First-principles data

Task: estimate the r2SCAN+rVV10 on r2SCAN geometries result for interstitial K in amorphous Y$_{2}$Si$_{2}$O$_{7}$ (Fermi energy at midgap) (remark: not checked against measurements; a learned potential made the glass).
Answer: thermodynamically stable charge state 1 e

Task: estimate the PBE0-D3(BJ)//ωB97X-D3(BJ) result for the formation of NbI$_{4}$ and SiCl$_{3}$I from NbI$_{5}$ and SiCl$_{3}$ via gas-phase abstraction (remark: the same calculation in ωB97M-V missed its lab check on transition metals' reaction enthalpies).
Answer: Δ$_{r}$H(298 K) -167.4 kJ mol⁻¹

Q: What does r2SCAN with HSE06 band edges give for a substitutional Ba impurity at the Zn site (Ba$_{\mathrm{Zn}}$) in Zn$_{2}$SnO$_{4}$ (zinc orthostannate) (space group P4$_{1}$22, No. 91) (Wyckoff position 4c, coordinated by 4 O at an average distance of 1.99 Å, most favourable growth conditions, Δμ_Ba = -5.59 eV and Δμ_Zn = -2.18 eV relative to the elemental phases) (remark: not converged with the cell's size; not checked against measurements)?
A: The defect formation energy at the valence band maximum (q = 0) is 2.06 eV and the formation energy with the Fermi level at midgap is 2.06 eV.

Task: estimate the RPBE on r2SCAN geometries result for Bi-for-Ti substitution in amorphous Ti$_{47}$N$_{33}$O$_{20}$ (site average) (remark: not checked against measurements; a learned potential made the glass; only 1 site gave a value; sites were chosen for an easy hop of the host's atom).
Answer: Q − Q$_{self}$ for the vacancy hop, with Ti as the self-diffusing atom (barrier difference less binding) -0.56 eV